Calculated properties

1. amorphous gallium-zinc oxide (1:1 Ga:Zn), O atom (bonded to 1 Ga and 2 Zn; 3.66 Å from the defect) at an O vacancy holding one H (charge +1; as H on metal; the missing O was bonded to 1 Ga and 3 Zn; nearest metals Zn at 1.7 Å, Zn at 2.0 Å, Ga at 2.1 Å, Zn at 2.9 Å and Ga at 3.4 Å): LAK on r2SCAN geometries (remark: such values missed their lab check; a learned potential made the glass) nuclear quadrupole coupling constant C_Q of ¹⁷O 4.95 MHz
2. reaction Ir(C2H4)2(acac)* → Ir(C2H4)(acac)* + C2H4* on Ir(111) precovered with 7.4 Si per nm², 1.61 nm² cell, acac: acetylacetonate: harmonic transition-state theory on optB88-vdW//rev-vdW-DF2 (remark: the same calculation in rev-vdW-DF2 missed its lab check on clean surfaces' barriers; the surface itself rearranges; may be too fast, as any rise to the separated fragments isn't counted) log₁₀ of the forward rate constant k_f (s⁻¹) at 200 °C 2.0, log₁₀ of the forward rate constant k_f (s⁻¹) at 300 °C 4.0, log₁₀ of the forward rate constant k_f (s⁻¹) at 400 °C 5.4, log10 of the probability of reaction per surface impingement from the gas at 300 °C 0.0
3. tetragonal GeO₂, W_Ge, charge +2, no free-carrier scattering, averaged over directions: PBEsol (partly with r2SCAN force constants) + T-matrix and Boltzmann transport (remark: the same calculation in r2SCAN missed its lab check on dopants that give free carriers; the defect's scattering is probably a little low; rough, as a distortion around the defect is nearly unstable) n_defect for a 10% reduction in κ_L at 300 K 2.1e+19 per cm³, n_defect for a 50% reduction in κ_L at 300 K 2.9e+20 per cm³
4. the gas-phase ligand exchange IrH3F3 + SiH4 → IrH4F2 + SiH3F: ωB97M-V//ωB97X-D3(BJ) (remark: not checked against measurements; DFT didn't confirm the whole path; a species has a lower, rearranged form; strong spin-orbit coupling is left out; a species is a high-lying quartet, not what would really form) relative enthalpy of the transition state at 298 K, quartet path, step 1/2, versus separated reactants -53.0 kJ mol⁻¹
5. HfO₂ on Si(001) with an interfacial SiO₂ layer, Hf atom (bonded to 6 O at 1.95 to 2.34 Å; 2.5 Å from the defect's centre; 0.6 Å into the amorphous HfO2 from the SiO2/HfO2 interface nearest the channel's upper face) at an O vacancy (charge +2; 1.6 Å into the amorphous HfO2 from the SiO2/HfO2 interface nearest the channel's upper face) in a stack: HSE06 (remark: one small model of the interface; includes a wider rearrangement of the stack; atoms move off their sites; the defect has rebonded away from its first site) ground-state Hf partial charge from intrinsic atomic orbitals 1.60 e
6. homogeneous gas-phase step Ir(Me-amd)(CO)₂ + Cl ⟶ Ir(CH₃NC(CH₂)NCH₃)(CO)₂ + HCl, with Me-amd = N,N'-dimethylacetamidinate, Me-amd: N,N'-dimethylacetamidinate: ωB97X-D3(BJ) first reactant's reacting C–H bond length 1.10 Å, MBO of the reacting C–H bond in reactant 1 0.94, Hirshfeld atomic charge on iridium in reactant 1 0.06 e, q(C) at the reaction center of reactant 1 (Hirshfeld) -0.10 e
7. fluorinated monoclinic HfO₂(1̄11) surface with 18.3 F atoms per nm², recoil ejection of F from the surface, kick 50° from the outward normal at a random open azimuth to the F atom, which has 1 F-Hf bond to the surface and is outermost, 1.31 nm² cell at 0 K: r2SCAN molecular dynamics (remark: not checked against measurements; a weaker kick sends it skimming sideways, and might free it in the end) threshold energy for recoil ejection 10.7 eV, E_th(recoil)/E_removal(frozen atoms) 1.49
8. gaseous SiMe2(CF3), name: dimethyl(trifluoromethyl)silicon: G0W0@ωB97X-D3(BJ)//ωB97X-D3(BJ) (remark: not checked against measurements) binding energy of occupied level 13 counted down from the HOMO, degenerate levels counted once 15.5 eV, binding energy of occupied level 14 counted down from the HOMO, degenerate levels counted once 16.0 eV, binding energy of occupied level 15 counted down from the HOMO, degenerate levels counted once 16.4 eV, binding energy of occupied level 16 counted down from the HOMO, degenerate levels counted once 19.4 eV, binding energy of occupied level 17 counted down from the HOMO, degenerate levels counted once 19.6 eV, binding energy of occupied level 18 counted down from the HOMO, degenerate levels counted once 22.8 eV
9. Si(100)-(2×1), with one OH and one H on each dimer, and every OH on the same side of the row, surface O atom (bonded to H and Si, and to Si of the adsorbate; donating an H bond to O; level with the adsorbate-free surface's top heavy atom) beside intact adsorbed SiCl2, coverage 0.85 per nm²: r2SCAN on r2SCAN+rVV10 geometries (remark: the surface is metastable, as it has a lower form; at best metastable, as a reacted form is lower) O Bader charge (ground state) -1.58 e, Bader charge on O in the core-hole state, including the charge of the hole -0.99 e
10. Cu (Fm-3m), cleavage through a sheet of Al on Cu sites in the (111) plane, 9.04 Al per nm² or 1 per 2 primitive cells of the plane, neutral cell, cut between atomic planes 2.06 Å apart: r2SCAN+rVV10 on r2SCAN geometries (remark: not checked against measurements) change in unrelaxed cleavage energy per Al atom with respect to the pristine crystal -0.31 eV, critical stress σ_c for rigid cleavage, estimated at the r²SCAN peak-stress opening 22.2 GPa, relative change in peak traction compared with the pure crystal, estimated at the r2SCAN peak opening -8.0 %
11. the reaction Ru(EtCp)2* + O* → Ru(EtCp)* + cyclo[C(CH2CH3)(O)CHCHCHCH]* on Ru(10-15) precovered with 5.9 O per nm², 1.69 nm² cell: rev-vdW-DF2 (remark: this method missed its lab check on clean surfaces' barriers; the layer rearranges into a higher form than its reference, and a lower one may exist; an adsorbate's ring lies on the surface, and has nearly left its metal; an adsorbed state may be short-lived; the search may have missed a lower arrangement of the layer; only an estimate, as no saddle converged) activation energy relative to the separately adsorbed reactants 2.25 eV
12. Ti₅Si₃ (#193), Sᵢ, under 1 bar each of H2S and H2, if no compound forms: r2SCAN+rVV10 on rescaled r2SCAN geometries (remark: not checked against measurements; beyond the dilute limit, so only a formal value) log10 of the equilibrium concentration of dissolved S in atoms per host atom at 100 °C 39.3, log10 of the equilibrium concentration of dissolved S in atoms per host atom at 400 °C 20.2, log10 of the equilibrium concentration of dissolved S in atoms per host atom at 800 °C 11.4
13. a-InGaZnO (In:Ga:Zn = 1:4:1), O atom (neighbours Ga at 1.85 Å (which has 4 O), Ga at 1.95 Å (5 O), In at 2.10 Å (5 O); 2.66 Å from the defect) at an O vacancy (charge 0; the missing O was bonded to 3 In and 1 Ga; nearest metals Ga at 1.6 Å, In at 1.8 Å, In at 2.6 Å, In at 2.7 Å and Ga at 3.2 Å): r2SCAN ΔSCF (remark: not checked against measurements; a learned potential made the glass) O 1s XPS binding energy shift vs. the mean over O atoms in the defect-free film 0.11 eV
14. W (#229), (433) surface, unreconstructed, vicinal to (211): RPBE on rescaled PBEsol geometries (remark: not checked against measurements) workfunction 4.0 eV [measured: work function 4.2 eV ((433) face)]
15. normal As–As bond in the vicinity of the In₀.₅Ga₀.₅As(001)/Al₂O₃ interface (In₀.₅Ga₀.₅As with As termination), 1.2 Å into the In0.5Ga0.5As from interface 2, the lower As-terminated (001) face of In0.5Ga0.5As against Al2O3, total charge 0, reaction: among the atoms of As-As + HF, a step that breaks As-H, As-As and Al-F and forms As-As, As-H, Al-O, Al-F, O-Al and Al-F: HSE06 (remark: one path at one site in one model; a more direct path may be much lower; not checked against measurements) E_a,fwd 1.12 eV, barrier height for the reverse reaction 2.09 eV
16. monoclinic ZrO2 (P21/c), Ni on Zr's site, net spin 2 μB at charge 0 and 1 μB at charge -1: DD-r2SCAN (remark: the same atoms are lower as another defect) generalised configuration coordinate offset ΔQ between the 0 and -1 charge states 2.71 amu^½ Å, ΔR_max between charge states 0 and -1 0.19 Å